Calculated properties

## (110)-oriented cubic CdSe surface [F-43m], 4.4 Å thick
revPBE results
electron affinity (EA): 3.74 eV
measured: CdSe (hexagonal, P63mc): electron affinity = 4.95 eV

## PtHfS4 [P2/m], sheet, 1 ML
rev-vdW-DF2 results
electron affinity (EA): 5.24 eV

## (11-20)-oriented lonsdaleite Ge surface, H-terminated 12.0 Å slab
WC results
electron affinity (EA): 3.30 eV

## (0001)-oriented beta-Si3N4 surface [P6_3/m], 5.9 Å thick
GGA-PBEsol results
electron affinity (EA): 4.04 eV
measured: Si3N4 (amorphous): electron affinity = 2.1 eV

## (11-20)-oriented AlGaInN3 surface [P3m1], 8.1 Å thick
HSE06@PBE results
electron affinity (EA): 4.08 eV

## MoSeTe [R3m], sheet, thickness of 3 layers
MS2 results
remark: doubtful
electron affinity (EA): 5.53 eV

## ScGaN2 [Pmmn], (010) surface, 9.0 Å film
GGA-PBEsol results
electron affinity (EA): 2.74 eV

## NbSeSBr2 [C2/m], sheet, 2 layers
r²SCAN+D3(BJ) results
electron affinity (EA): 4.37 eV